First-principles data

As1 Au5 Y1 (space group P4/mmm, tetragonal) | GGA-PBEsol (remark: without LO-TO splitting) | highest optical phonon frequency at Γ 178 cm⁻¹